Simulation summary

Ru2CoAl4 (space group R-3m); MACE-MPA-0 (machine-learned potential); volume 14.4 Å³ per atom